Calculated properties

| Formula | Symmetry | Case | Functional | Remark | Result | observed |
|---|---|---|---|---|---|---|
| HfCo5NiGe6 | Cmm2 | - | DFT (PBEsol) | - | ΔH$_{f}$ -0.40 eV/atom | - |
| tetragonal CoAu$_{2}$Ag | I4/mmm, No. 139 | - | DFT (PBE) | - | average volume per atom 16.5 Å3/atom | - |
| InAlSeTe | P3m1 | +0.8% biaxial strain in the (0001) plane | rev-vdW-DF2 | - | average volume per atom 30.8 Å3/atom | - |
| Nb2Zr2N3 | I4/mmm | +1.2% uniaxial strain along [110] | DFT (PBE) | - | unit-cell edge length a 4.553 angstrom; c-axis lattice parameter 8.749 angstrom; theoretical density 7.515 g/cm³; average nearest-neighbor distance 2.180 angstrom; shortest center-to-vertex distance in the Zr coordination polyhedron 2.171 angstrom; largest Zr–ligand distance in the first coordination shell 2.276 angstrom | - |
| hexagonal zirconium mononitride (ZrN) | P6$_{3}$/mmc, No. 194 | - | DFT (PBE) | doubtful: it includes the strain energy of another functional's geometry | ΔH$_{f}$ -1.43 eV/atom | ZrN (fcc metal lattice, Fm-3m): formation enthalpy = -365.3 kJ/mol (298 K) |
| Ga2AsSb | P-4m2 | on the lattice of In2AsSb | DFT (PBE) | without LO-TO splitting | highest-frequency Γ mode without LO–TO splitting 162 cm⁻¹ | - |
| orthorhombic Sb$_{2}$SSeI$_{2}$ | Pmn2$_{1}$, No. 31 | biaxially strained by -2% in the (001) plane | PBE+D3(BJ) | - | effective mass of electrons 0.28 m_0 | - |
| rhombohedral GeBi$_{2}$Te$_{4}$ | R$\bar{3}$m, No. 166 | -3% (0001) biaxial strain, out-of-plane dimension fixed | hybrid DFT (HSE06) | - | calculated band gap E$_{g}$ 0.77 eV | unstrained GeBi2Te4 (R-3m): band gap = 0.18 eV |
| alpha-caesium chloride | Pm$\bar{3}$m, No. 221 | - | GW (G₀W₀@LDA) | - | calculated band gap E$_{g}$ 7.84 eV | band gap = 8.3 eV (CsCl type, mostly low-temperature values) |
| Ga5AlP6 | P3m1 | - | GLLB-SC | doubtful | effective mass of electrons 0.19 m_0 | - |
| In3GaAs2Sb2 | Cm | +1.2% biaxial strain in the (010) plane | DFT (r2SCAN) | - | average volume per atom 30.7 Å3/atom | - |
| TiNb | I41/amd | - | TPSS | - | density of states within about 0.4 eV of the Fermi energy 1.586 states/eV per atom | - |
| monoclinic GeWO$_{5}$ | Pm, No. 6 | - | DFT (r2SCAN) | - | ΔH$_{f}$ -1.89 eV/atom | - |
| LiHfZr2 | Pmm2 | +1.5% uniaxial strain along [001] | SCAN | - | density of states within about 0.2 eV of the Fermi energy 1.162 states/eV per atom; mean Fermi velocity ⟨v$_{F}$⟩ 2.582 10⁵ m/s | - |
| K2Sn2H5Br | P4/mmm | at 1 GPa | WC | - | average volume per atom 19.5 Å3/atom | - |
| tetragonal LaYGa$_{2}$O$_{6}$ | P4/mmm, No. 123 | using the LaYAl$_{2}$O$_{6}$ cell parameters | DFT (PBE) | - | elastic stiffness c33 452.2 GPa; elastic stiffness c44 116.6 GPa | - |
| MgZnSiGeO6 | R3 | +1% uniaxial strain along [0001], other dimensions held | DFT (PBE) | doubtful | hole conductivity effective mass (directional harmonic mean) 3.193 m_0 | - |
| rhombohedral AgNaCl$_{2}$ | R$\bar{3}$m, No. 166 | - | DFT (PBEsol) | - | theoretical density 3.975 g/cm³; average nearest-neighbor distance 2.748 angstrom; unit-cell edge length a 3.959 angstrom; c-axis lattice parameter 18.63 angstrom; mean distance between the sodium site and the 6 closest atoms 2.794 angstrom | - |
| tetragonal InLiO | P4/mmm, No. 123 | +1.5% (001) biaxial strain, out-of-plane dimension fixed | DFT (LDA) | - | lowest zone-center optical phonon frequency (negative if imaginary) 73.48 cm⁻¹ | - |
| NiSb2O4 | P42/mbc | - | r²SCANh | not the ground state | maximum site-projected spin moment 1.709 Bohr magnetons | - |
| brookite TiO2 | Pbca | -1.2% biaxial strain in the (001) plane | hybrid DFT (HSE06) | - | calculated lowest direct bandgap 3.793 eV | unstrained TiO2 (brookite, Pbca): band gap = 3.0 eV |
| cubic ordered Ba$_{0.5}$Sr$_{0.5}$ZrO$_{3}$ | Fm$\bar{3}$m, No. 225 | - | DFT (r2SCAN) | - | average volume per atom 14.6 Å3/atom | - |
| trigonal ordered W$_{0.5}$Mo$_{0.5}$S$_{1.5}$Se$_{0.5}$ | P3m1, No. 156 | ε_[0001] = -3%, uniaxial | PET-OMat-S+D3(BJ) (machine-learned potential) | - | strain-induced change in total energy 3.382 meV/atom; σ$_{uniaxial}$ (tensile > 0) -2.124 GPa | - |
| orthorhombic HfZr$_{2}$N$_{3}$ | Immm, No. 71 | biaxially strained by +2% in the (100) plane | DFT (r2SCAN) | - | average volume per atom 12.2 Å3/atom | - |